- interstitially incorporated N₂ molecule in amorphous-phase InGaZnO₄, adjacent to a void, where the charge 0 state is an N₂ molecule with one N bound to In (2.54 Å) and one bound to no metal, Fermi energy at the conduction band edge, relative to gaseous N₂: DD-PBE0 (remark: a learned potential made the glass; not checked against measurements; without dispersion; one site in one model) E_form, charge state 0 1.57 eV
- SiO2 on Si(001) (model 4), O atom (bonded to 2 Si at 1.62 to 1.66 Å with an angle of 132°; 3.5 Å from the defect's centre; 1.2 Å into the amorphous SiO2 from the interface) at a Si dangling bond (backed by three Si, a model of the Pb1 centre) (charge -1; 0.5 Å into the Si from the interface) in a stack: r²SCAN ΔSCF on HSE06 geometries (remark: atoms' shifts narrowly missed their lab check; one small model of the interface) ΔBE(O 1s) vs. the interior mean of defect-free amorphous SiO₂ -1.34 eV
- metathesis reaction Hf(CH₃O)₄ + AlH₃ → HfH(CH₃O)₃ + AlH₂(CH₃O) in the gas phase: transition-state theory with Eckart tunneling on r²SCAN-D4//ωB97X-D3(BJ) (remark: not checked against measurements; in ωB97M-V at 300 °C it's limited by the products' separation, so only an upper bound; overstated, as the saddle lies below the reactants; the pair may be trapped as a complex) log10(k_∞/cm³ molecule⁻¹ s⁻¹) at 100 °C -11.1, log10(k_∞/cm³ molecule⁻¹ s⁻¹) at 200 °C -10.2, log10(k_∞/cm³ molecule⁻¹ s⁻¹) at 300 °C -9.8, log10(k_∞/cm³ molecule⁻¹ s⁻¹) at 400 °C -9.5
- dissociative attachment process e + CHCl → Cl + CH⁻ in the gas phase: r²SCAN-D4//ωB97X-D3(BJ) (remark: not checked against measurements; a ground state's spin is unsure) thermodynamic energy threshold E_thr at 0 K 2.79 eV